DFT results

At the DFT (r2SCAN) level, orthorhombic LaCu2Zn (space group Pnma) shows a 400–700 nm absorption cross section per volume of a sphere in water in the small-particle limit of 18 μm²/μm³ and a 700–1350 nm absorption cross section per volume of a sphere in water in the small-particle limit of 5.4 μm²/μm³. At the hybrid DFT (HSE06) level, monoclinic ordered Cs0.5Rb0.5BiO2 (space group C2) shows a computed bandgap energy of 3.26 eV. According to DFT (r2SCAN), LaCu2F8 (space group C2) has a Cu–F nearest-neighbor distance of 1.84 Å and a La–F nearest-neighbor distance of 2.38 Å. According to DFT (r2SCAN), hexagonal NaSm3GeS7 (space group P63) has a rigidity modulus of 35.2 GPa, a modulus of elasticity of 90.1 GPa, a transverse contraction ratio of 0.28, a density of 4.94 g/cm³, a bulk modulus −V(∂P/∂V) of 67.8 GPa and a universal anisotropy factor A_U of 0.59. In experiments on it, the density is 5.162 g/cm³ (hexagonal, single crystal, 100 K, calculated from X-ray cell).